AM05 run on ordered BiSb2O4Br0.5Cl0.5 (space group I4/mmm), lattice parameters set to In2Sb4O8BrCl values finished: hole effective mass (harmonic mean over directions) = 0.588 m_0